DFT results

Within r²SCAN, Cu on Ga's site next to a vacancy of As in zinc-blende GaAs (space group F-43m) (charge +1, atom: Ga with 3 As at 2.39 to 2.40 Å, 3.0 Å from the defect) is found to have a Ga Bader charge q (ground state) of 0.62 e and a Bader charge difference Δq of Ga (defective minus pristine crystal) of -0.05 e.